Computed values

| Formula | Space group | Case | Functional | Remark | Result |
|---|---|---|---|---|---|
| SiF4 on Ru/Si-terminated CsCl-type RuSi(110) precovered with 3.1 Cl atoms per square nanometre | - | 0.97 nm² surface supercell | rev-vdW-DF2 | - | net Bader charge on the adsorbate -0.06 e; work function change on adsorption -0.02 eV; highest harmonic wavenumber of the adsorbate 981 cm-1 |
| hydroxylated α-Al2O3(1-102) surface with 4.1 terminal and 4.1 bridging OH groups per nm² | - | surface Al atom (bonded to 5 O, and to Cl of the adsorbate; 1.6 Å below the adsorbate-free surface's top heavy atom) beside reacted SiMe3Cl (split into C3H9Si (on O) and Cl (on Al)), surface concentration Γ = 0.82 nm⁻² | r2SCAN ΔSCF on r2SCAN+rVV10 geometries | its lab check passed, but had no case like this; other products may be lower | core-level Al 2p3/2 binding-energy shift (relative to the substrate's own line) 0.24 eV; initial-state part of the Al 2p3/2 shift (relative to the substrate's own line) 0.19 eV; final-state (screening) part of the Al 2p3/2 shift (relative to the substrate's own line) 0.05 eV |
| monoclinic HfO2 | P21/c | In on Hf's site next to interstitial Li, charge -1, spin 1/2, about C1 symmetry, nucleus: Hf with 7 O at 2.07 to 2.24 Å and 1 Li at 2.53 Å, with the most spin | r2SCAN on HSE06 geometries | hardly checked against measurements for such a metal; this charge is never the stable one; the orbital term is left out, and may be large; the isotropic part lacks core polarization | isotropic ¹⁷⁷Hf hyperfine coupling a -30.1 MHz; axial ¹⁷⁷Hf hyperfine coupling b (A∥ = a + 2b) 5.97 MHz |
| Os/GaN(10-10) (single adatom, bare surface) | - | - | HSE06//r2SCAN+rVV10 | the same calculation in r2SCAN+rVV10 missed its lab check on barriers; the adatom is metastable, as it's lower once it enters or rearranges the surface; it may sink or react before it hops; assumes that the spin changes freely along the path; functionals disagree on its spin | hopping diffusion barrier in the second easiest direction 1.342 eV |
| layered hexagonal (held flat) GaN with Ca on 16.7% of the cation sites and Nb on 8.33% of the cation sites | - | stress-free, one quasi-random Ga36Ca8Nb4N48 cell | r2SCAN+rVV10 | not checked against measurements | lattice constant a 3.459 Å; lattice constant c 4.640 Å |
| the reaction SiH3CH3* → SiH2CH3* + H* on Co/Si-terminated CoSi(100) precovered with 2.6 acac per nm² | - | 1.56 nm² cell, acac: acetylacetonate | harmonic transition-state theory on RPBE//rev-vdW-DF2 | any barrier to entering the layer is left out | log10 of the reaction probability per collision from the gas (300 °C, if the layer doesn't block it) -11.9 |
| Ru(0001), with a quarter layer of O in hcp hollows (2×2) | - | band of the wag of CH2 bonded to C and two Ru (mixed with the rock of CH3 bonded to C; one mode per cell) at the reacting site after the step ZnEt2 → ZnEt* + Et*, 1.0 nm² supercell | r2SCAN+rVV10 | the product may have lower forms | share of the named motion in the band 47 % |
| OH-terminated α-cristobalite SiO2(101) with 4.9 single Si-OH groups per nm² | - | band of the O-H stretch of hydrogen-bonded OH bonded to Si (the higher in wavenumber of 2 such; one mode per cell) at the reacting site after the step O-H* + Mo(NMe2)4 → O-Mo(NMe2)3* + HNMe2, 1.6 nm² supercell | PBEsol | not checked against measurements; the product may have lower forms; rough, from few k-points | infrared intensity (per cell, summed over both in-plane directions) 980 km/mol |
| HCOOH(a) → CHOH(a) + O(a) on the Rh(211) surface with a preadsorbed chlorine density of 5.6 atoms/nm² | - | 1.07 nm² surface supercell | optB88-vdW//rev-vdW-DF2 | the same calculation in rev-vdW-DF2 missed its lab check on clean surfaces' barriers; the barrier may be too high, as the path starts above the reactants' lowest state | activation barrier from the adsorbed reactant 1.65 eV; reverse activation barrier from the separately adsorbed products 0.77 eV; energy of the transition state relative to the gas-phase reactant 1.00 eV; energy of the transition state less that on the clean surface, both relative to the gas 1.12 eV |
| a-Ga-Zn-O (cation ratio Ga:Zn = 5:1) | - | O atom (bonded to 2 Ga and 1 Zn at 1.82 to 2.00 Å) (the lower in coupling of 2 such), quenched sample no. 8, free of defects | HSE06 on r2SCAN geometries | such values missed their lab check; a learned potential made the glass | quadrupole coupling C_Q of ¹⁷O 5.50 MHz |
| the gas-phase dissociative ionization e⁻ + BMe2(NiPr2) → BMe2⁺ + NiPr2 + 2 e⁻ | - | - | r2SCAN-D4//ωB97X-D3(BJ) | not checked against measurements | thermochemical threshold energy at 0 K 10.79 eV |
| non-crystalline In–Ga–Zn oxide with [In]:[Ga]:[Zn] = 1:3:6 | - | O atom (bonded to 1 Ga and 3 Zn at 1.83 to 2.40 Å), quenched sample no. 5, free of defects | r2SCAN | such values missed their lab check; a learned potential made the glass | quadrupole coupling C_Q of ¹⁷O 3.22 MHz; field-gradient asymmetry η 0.37 |
| Si(100)-(2×1), with one Cl on each dimer atom | - | etch step (*Si)2(*SiCl)SiCl + H(g) → (*Si)(*SiCl)SiHCl + *Si• (H• breaking the Si-Si back bond), 1.18 nm² cell | r2SCAN+rVV10 | - | zero-point correction to the adsorption energy before reaction 0.03 eV; zero-point correction to the reaction energy (from the separated reactants to the product) 0.20 eV |
| near-interface Si dangling bond with three O back-bonds at SiO2/Si(001) | - | 3.1 Å into the amorphous SiO2 from interface 1, total charge 0, reaction: Si• + NH3 → Si-NH2 + H | RPBE | one path at one site in one model; the bonds that change differ from those named; the products have a lower arrangement; not checked against measurements | reverse barrier 0.12 eV |
| interstitial O in amorphous In-Ga-Zn oxide (In:Ga:Zn = 2:1:1) | - | at a site where it rests at charge 0 as a peroxide ion, with O bonded to Ga at 2.05 Å, In at 2.49 Å, In at 2.60 Å, and O bonded to In at 2.15 Å, In at 2.21 Å | DD-PBE0 | a learned potential made the glass; not checked against measurements, and a related check on crystals missed; a single hole may be bound too weakly; one site in one model; a lower form of another sort isn't counted | transition level below conduction band (-1/-2) 1.87 eV; transition level above valence band (-1/-2) 1.29 eV |
| bare AlN(10-10) | - | etch step CF3I(g) → CF2 (on 1 Al) + F (on 1 Al) + I (on 1 Al), where the CF2 is held only through its F, with no bond from its C to the surface (CF3I breaking its C-I bond), 0.93 nm² cell | r2SCAN+rVV10 | not checked against measurements; a far lower form of the product probably exists | reverse barrier 1.04 eV |
| a-In-Ga-O (cation ratio In:Ga = 1:2) | - | O atom (bonded to 2 In and 2 Ga; 3.76 Å from the defect) at interstitial H (charge +1; as a hydroxyl; nearest metals Ga at 2.3 Å, Ga at 2.4 Å, In at 2.8 Å, Ga at 3.0 Å and Ga at 3.0 Å) | HSE06 on r2SCAN geometries | such values missed their lab check; a learned potential made the glass | quadrupole coupling C_Q of ¹⁷O 3.29 MHz |
| orthorhombic (Pca2_1) Hf0.5Zr0.5O2(001) ferroelectric capacitor with Ti-terminated TiN(111) electrodes at zero bias | - | 8 cation planes thick, ordered alloy, rock-salt TiN strained to fit the film, abrupt single-domain model, polarization counted from cubic fluorite, with 1/6 O removed for each outermost cation at its top interface, at the bottom electrode | RPBE on r2SCAN+rVV10 geometries | the same calculation in r2SCAN+rVV10 missed its lab check; a band edge is near the Fermi level in r2SCAN+rVV10, so carriers may spill into the film; electrons in the film probably pin an interface's barrier; includes any change in the interface's bonding | change in the electron barrier on polarization switching (pointing away from the electrode minus toward it) 0.40 eV |
| monoclinic ZrO2 | - | Y(Zr)-F(O) associate, charge -1, spin 1/2, on the O site with 3 Zr at a mean 2.09 Å, about C1 symmetry, nucleus: Zr with 7 O at 2.05 to 2.29 Å, 5.71 Å from the atom with the most spin | HSE06 | hardly checked against measurements for such a metal; the orbital term is left out, and may be large; the isotropic part lacks core polarization | axial ⁹¹Zr hyperfine coupling b (A∥ = a + 2b) 0.45 MHz |
| interstitial Ru in amorphous Ge2As3Se5 | - | lowest-energy site per supercell, averaged over supercells | r2SCAN | not checked against measurements; a learned potential made the glass; the guest binds to a flaw of the glass in some cells | transition level above valence band (+1/0) 0.27 eV; transition level above valence band (0/-1) 0.92 eV |
| gaseous ZnMePh | - | name: methyl(phenyl)zinc | G0W0@ωB97X-D3(BJ)//ωB97X-D3(BJ) | not checked against measurements | binding energy of occupied level 2 (counted from the highest, with levels of like energy grouped) 9.5 eV; binding energy of occupied level 3 (counted from the highest, with levels of like energy grouped) 11.2 eV; binding energy of occupied level 4 (counted from the highest, with levels of like energy grouped) 11.9 eV; binding energy of occupied level 5 (counted from the highest, with levels of like energy grouped) 12.4 eV; binding energy of occupied level 6 (counted from the highest, with levels of like energy grouped) 13.4 eV; binding energy of occupied level 7 (counted from the highest, with levels of like energy grouped) 13.5 eV |
| Si-N cleavage reaction in silicon nitride wet etching by aqueous H2F3⁻ (model cluster Si(NH2)(OH)2-NH2) | - | 3 added explicit waters, c(etchant) = 1 mol/L, along the associative path | ωB97M-V/C-PCM//B3LYP-D4 | this method missed its lab check | Gibbs energy of the reactant complex relative to the separated reactants (25 °C) -2.1 kJ/mol; Gibbs energy of the first transition state relative to the separated reactants (Si-F forms and H transfer, 25 °C) 26.0 kJ/mol; Gibbs energy of the first intermediate relative to the separated reactants (adduct, 25 °C) -32.2 kJ/mol; Gibbs energy of the second intermediate relative to the separated reactants (adduct, 25 °C) -31.6 kJ/mol; Gibbs energy of the second transition state relative to the separated reactants (Si-N breaks and H transfer, 25 °C) -21.4 kJ/mol; Gibbs energy of the product complex relative to the separated reactants (25 °C) -59.1 kJ/mol |
| monoclinic As2Te3 | - | Ir(As) center, Wyckoff letter i, multiplicity 4, bonded to 6 Te, mean bond length 2.87 Å | DD-RSH-CAM | - | distance from the Ir atom to its nearest neighbour, Te (charge 0) 2.62 Å; displacement of the Ir atom from the lattice site (charge 0) 0.15 Å |
| a-In-Ga-O (cation ratio In:Ga = 2:1) | - | O atom (bonded to 2 In and 2 Ga; 3.41 Å from the defect) at an O vacancy holding one H (charge -1; as H on metal; the missing O was bonded to 2 In and 1 Ga; nearest metals Ga at 1.9 Å, In at 2.1 Å, In at 2.3 Å, In at 3.2 Å and Ga at 3.3 Å) | HSE06 on r2SCAN geometries | such values missed their lab check; a learned potential made the glass; metals trap two of the electrons, and in HSE06 such forms are almost never as stable as charge +1 | quadrupole coupling C_Q of ¹⁷O -2.92 MHz |